Simulation summary

r2SCAN meta-GGA predicts that BaCu₃Se₃ (Pm3̄n) has a plasma frequency ω_p of 2.84 eV, a root-mean-square Fermi velocity of 5.36 ×10⁵ m/s and a ρ·λ of 32.9 ×10⁻¹⁶ Ω m².
r2SCAN+rVV10 gives Hf₂Te₃ (P2₁/m) a plasma frequency ω_p of 1.00 eV, a root-mean-square Fermi velocity of 2.46 ×10⁵ m/s, a ρ·λ of 136 ×10⁻¹⁶ Ω m², a lowest free-carrier plasma energy of 0.65 eV, an ω_p,max of 1.17 eV and a best-axis ρλ of 98.1 ×10⁻¹⁶ Ω m².